compound & space group & method & result \\
\hline
hafnium tin germanide Hf$_{5}$Sn$_{3}$Ge & P6$_{3}$/mcm & r²SCAN & EFG V$_{zz}$ (Sn) -8.31 ×10²¹ V/m²; asymmetry parameter of the electric field gradient at Sn 0.89; EFG V$_{zz}$ (Ge) 11.6 ×10²¹ V/m²; asymmetry parameter of the electric field gradient at Ge 0.00; magnitude of the Ge quadrupole coupling constant 54.7 MHz; highest Ge NQR frequency 9.12 MHz \\
cesium sodium manganese chloride CsNaMnCl$_{6}$ & P312 & r2SCAN+U+rVV10 & EFG V$_{zz}$ (Cl) 20.6 ×10²¹ V/m²; asymmetry parameter of the electric field gradient at Cl 0.10; magnitude of the Cl quadrupole coupling constant 40.8 MHz; highest Cl NQR frequency 20.4 MHz \\
Zr$_{3}$ZnGa$_{3}$ intermetallic & C2/m & r²SCAN & EFG V$_{zz}$ (Zn) 3.01 ×10²¹ V/m²; asymmetry parameter of the electric field gradient at Zn 0.49; magnitude of the Zn quadrupole coupling constant 8.88 MHz; highest Zn NQR frequency 2.55 MHz \\
C$_{8}$H$_{7}$IO$_{4}$ & Fdd2 & r2SCAN+rVV10 & EFG V$_{zz}$ (I) 118 ×10²¹ V/m²; asymmetry parameter of the electric field gradient at I 0.09; magnitude of the I quadrupole coupling constant 1967 MHz; highest I NQR frequency 589 MHz \\
potassium cobalt oxide K$_{3}$CoO$_{3}$ & P6$_{3}$/m & r2SCAN+U & EFG V$_{zz}$ (K) 4.05 ×10²¹ V/m²; asymmetry parameter of the electric field gradient at K 0.24; magnitude of the K quadrupole coupling constant 5.90 MHz; highest K NQR frequency 2.98 MHz; EFG V$_{zz}$ (Co) 11.1 ×10²¹ V/m²; asymmetry parameter of the electric field gradient at Co 0.00 \\
Nb$_{3}$SeIBr$_{3}$Cl$_{3}$ & P3m1 & r2SCAN+rVV10 & EFG V$_{zz}$ (I) -4.49 ×10²¹ V/m²; asymmetry parameter of the electric field gradient at I 0.00; magnitude of the I quadrupole coupling constant 74.6 MHz; highest I NQR frequency 22.4 MHz; EFG V$_{zz}$ (Br) 17.6 ×10²¹ V/m²; asymmetry parameter of the electric field gradient at Br 0.92 \\
SrCaAg$_{2}$Bi$_{2}$ intermetallic & P$\bar{3}$m1 & r2SCAN+rVV10 & EFG V$_{zz}$ (Sr) 0.60 ×10²¹ V/m²; asymmetry parameter of the electric field gradient at Sr 0.00; magnitude of the Sr quadrupole coupling constant 4.40 MHz; highest Sr NQR frequency 0.733 MHz; EFG V$_{zz}$ (Ca) 0.32 ×10²¹ V/m²; asymmetry parameter of the electric field gradient at Ca 0.00 \\
calcium nickel zinc germanide Ca$_{2}$NiZn$_{3}$Ge$_{4}$ & P$\bar{4}$m2 & r²SCAN & EFG V$_{zz}$ (Ca) 0.77 ×10²¹ V/m²; asymmetry parameter of the electric field gradient at Ca 0.78; magnitude of the Ca quadrupole coupling constant 0.761 MHz; highest Ca NQR frequency 0.152 MHz; EFG V$_{zz}$ (Ni) 0.86 ×10²¹ V/m²; asymmetry parameter of the electric field gradient at Ni 0.00 \\
strontium hafnium molybdenum oxide Sr$_{2}$HfMoO$_{6}$ & P2$_{1}$/c & r2SCAN+U & EFG V$_{zz}$ (Sr) -3.67 ×10²¹ V/m²; asymmetry parameter of the electric field gradient at Sr 0.70; magnitude of the Sr quadrupole coupling constant 27.1 MHz; highest Sr NQR frequency 4.33 MHz; EFG V$_{zz}$ (Hf) -12.4 ×10²¹ V/m²; asymmetry parameter of the electric field gradient at Hf 0.47 \\
RbCO & I4/mmm & r²SCAN & EFG V$_{zz}$ (O) 16.3 ×10²¹ V/m²; asymmetry parameter of the electric field gradient at O 0.00; magnitude of the O quadrupole coupling constant 10.1 MHz; highest O NQR frequency 3.03 MHz \\
rubidium silver niobium telluride Rb$_{2}$AgNbTe$_{4}$ & Fddd & r2SCAN+rVV10 & EFG V$_{zz}$ (Rb) 0.96 ×10²¹ V/m²; asymmetry parameter of the electric field gradient at Rb 0.47; magnitude of the Rb quadrupole coupling constant 3.08 MHz; highest Rb NQR frequency 1.60 MHz; EFG V$_{zz}$ (Ag) -4.01 ×10²¹ V/m²; asymmetry parameter of the electric field gradient at Ag 0.20 \\
Pt$_{2}$AgAu$_{9}$ intermetallic & P4/mmm & r²SCAN & EFG V$_{zz}$ (Ag) -0.30 ×10²¹ V/m²; asymmetry parameter of the electric field gradient at Ag 0.00 \\
scandium hafnium titanium phosphide Sc$_{2}$HfTiP$_{4}$ & P2/m & r²SCAN & EFG V$_{zz}$ (Hf) -3.09 ×10²¹ V/m²; asymmetry parameter of the electric field gradient at Hf 0.21; magnitude of the Hf quadrupole coupling constant 252 MHz; highest Hf NQR frequency 53.7 MHz; EFG V$_{zz}$ (Ti) -0.86 ×10²¹ V/m²; asymmetry parameter of the electric field gradient at Ti 0.32 \\
SrCaMgSbAs & Cmc2$_{1}$ & r2SCAN+rVV10 & EFG V$_{zz}$ (Sb) 7.97 ×10²¹ V/m²; asymmetry parameter of the electric field gradient at Sb 0.48; magnitude of the Sb quadrupole coupling constant 105 MHz; highest Sb NQR frequency 30.1 MHz; EFG V$_{zz}$ (As) 4.84 ×10²¹ V/m²; asymmetry parameter of the electric field gradient at As 0.49 \\
Zr2CoIr & Amm2 & r²SCAN & EFG V$_{zz}$ (Co) 3.64 ×10²¹ V/m²; asymmetry parameter of the electric field gradient at Co 0.43; magnitude of the Co quadrupole coupling constant 37.0 MHz; highest Co NQR frequency 7.78 MHz \\
LaRuSn$_{2}$ intermetallic & P2$_{1}$/m & r²SCAN & EFG V$_{zz}$ (La) 6.32 ×10²¹ V/m²; asymmetry parameter of the electric field gradient at La 0.68; magnitude of the La quadrupole coupling constant 31.5 MHz; highest La NQR frequency 6.42 MHz; EFG V$_{zz}$ (Ru) -5.59 ×10²¹ V/m²; asymmetry parameter of the electric field gradient at Ru 0.45 \\
LiTl2ScCl6 & Fm-3m & r2SCAN+rVV10 & EFG V$_{zz}$ (Li) 0.00 ×10²¹ V/m²; EFG V$_{zz}$ (Tl) 0.00 ×10²¹ V/m²; EFG V$_{zz}$ (Sc) 0.00 ×10²¹ V/m²; EFG V$_{zz}$ (Cl) 4.60 ×10²¹ V/m²; asymmetry parameter of the electric field gradient at Cl 0.00; magnitude of the Cl quadrupole coupling constant 9.08 MHz \\
barium cobalt tantalum oxide Ba$_{3}$CoTa$_{2}$O$_{9}$ & P$\bar{3}$m1 & r2SCAN+U & EFG V$_{zz}$ (Co) 9.99 ×10²¹ V/m²; asymmetry parameter of the electric field gradient at Co 0.00; magnitude of the Co quadrupole coupling constant 101 MHz; highest Co NQR frequency 21.7 MHz; EFG V$_{zz}$ (Ta) 2.78 ×10²¹ V/m²; asymmetry parameter of the electric field gradient at Ta 0.01 \\
rubidium barium iron chloride RbBaFe$_{2}$Cl$_{8}$ & C2/m & r2SCAN+U+rVV10 & EFG V$_{zz}$ (Rb) -4.58 ×10²¹ V/m²; asymmetry parameter of the electric field gradient at Rb 0.38; magnitude of the Rb quadrupole coupling constant 14.8 MHz; highest Rb NQR frequency 7.57 MHz; EFG V$_{zz}$ (Ba) -13.0 ×10²¹ V/m²; asymmetry parameter of the electric field gradient at Ba 0.15 \\
scandium zirconium sulfide Sc$_{2}$ZrS$_{3}$ & P6$_{3}$/mmc & r²SCAN & EFG V$_{zz}$ (Sc) -0.15 ×10²¹ V/m²; asymmetry parameter of the electric field gradient at Sc 0.00; magnitude of the Sc quadrupole coupling constant 0.819 MHz; highest Sc NQR frequency 0.175 MHz; EFG V$_{zz}$ (Zr) 2.50 ×10²¹ V/m²; asymmetry parameter of the electric field gradient at Zr 0.00 \\
sodium lead indium iodide NaPbIn$_{2}$I$_{6}$ & R3 & r2SCAN+rVV10 & EFG V$_{zz}$ (Na) 0.02 ×10²¹ V/m²; EFG V$_{zz}$ (Pb) 0.47 ×10²¹ V/m²; asymmetry parameter of the electric field gradient at Pb 0.00 \\
barium silver scandium selenide BaAgScSe$_{3}$ & Cmcm & r2SCAN+rVV10 & EFG V$_{zz}$ (Sc) 1.38 ×10²¹ V/m²; asymmetry parameter of the electric field gradient at Sc 0.11; magnitude of the Sc quadrupole coupling constant 7.35 MHz; highest Sc NQR frequency 1.57 MHz \\
AuSiF$_{6}$ & P$\bar{1}$ & r²SCAN & EFG V$_{zz}$ (Si) -4.41 ×10²¹ V/m²; asymmetry parameter of the electric field gradient at Si 0.03 \\
CaSe$_{4}$Br$_{6}$ & P$\bar{1}$ & r2SCAN+rVV10 & EFG V$_{zz}$ (Ca) -2.68 ×10²¹ V/m²; asymmetry parameter of the electric field gradient at Ca 0.49; magnitude of the Ca quadrupole coupling constant 2.64 MHz; highest Ca NQR frequency 0.552 MHz \\
Ba2Sb4SiS10 & P42/mbc & r2SCAN+rVV10 & EFG V$_{zz}$ (Ba) -3.10 ×10²¹ V/m²; asymmetry parameter of the electric field gradient at Ba 0.52; magnitude of the Ba quadrupole coupling constant 17.7 MHz; highest Ba NQR frequency 9.23 MHz; EFG V$_{zz}$ (Si) -0.74 ×10²¹ V/m²; asymmetry parameter of the electric field gradient at Si 0.00 \\
zirconium nickel silicide ZrNiSi & Pnma & r²SCAN & EFG V$_{zz}$ (Zr) -4.39 ×10²¹ V/m²; asymmetry parameter of the electric field gradient at Zr 0.01; magnitude of the Zr quadrupole coupling constant 18.7 MHz; highest Zr NQR frequency 5.60 MHz; EFG V$_{zz}$ (Ni) 2.04 ×10²¹ V/m²; asymmetry parameter of the electric field gradient at Ni 0.95 \\
bismuth tin sulfide Bi$_{3}$SnS$_{6}$ & P2$_{1}$/m & r2SCAN+rVV10 & EFG V$_{zz}$ (Sn) 3.63 ×10²¹ V/m²; asymmetry parameter of the electric field gradient at Sn 0.32 \\
aluminum molybdenum sulfide AlMo$_{4}$S$_{8}$ & R3m & r²SCAN & EFG V$_{zz}$ (Al) 0.23 ×10²¹ V/m²; asymmetry parameter of the electric field gradient at Al 0.00; magnitude of the Al quadrupole coupling constant 0.812 MHz; highest Al NQR frequency 0.244 MHz \\
Sc8RuCu2 & C2/m & r²SCAN & EFG V$_{zz}$ (Ru) 6.83 ×10²¹ V/m²; asymmetry parameter of the electric field gradient at Ru 0.69; magnitude of the Ru quadrupole coupling constant 76.0 MHz; highest Ru NQR frequency 21.2 MHz; EFG V$_{zz}$ (Cu) -3.82 ×10²¹ V/m²; asymmetry parameter of the electric field gradient at Cu 0.32 \\
gadolinium silver indium oxide GdAg$_{2}$InO$_{4}$ & P$\bar{3}$m1 & r²SCAN & EFG V$_{zz}$ (In) 10.5 ×10²¹ V/m²; asymmetry parameter of the electric field gradient at In 0.00; magnitude of the In quadrupole coupling constant 196 MHz; highest In NQR frequency 32.7 MHz \\
YPt3Al9 & R32 & r²SCAN & EFG V$_{zz}$ (Y) 0.67 ×10²¹ V/m²; asymmetry parameter of the electric field gradient at Y 0.00 \\
HfZr3Bi2 & Cmmm & r²SCAN & EFG V$_{zz}$ (Hf) -17.7 ×10²¹ V/m²; asymmetry parameter of the electric field gradient at Hf 0.09; magnitude of the Hf quadrupole coupling constant 1445 MHz; highest Hf NQR frequency 309 MHz; EFG V$_{zz}$ (Bi) 21.4 ×10²¹ V/m²; asymmetry parameter of the electric field gradient at Bi 0.82 \\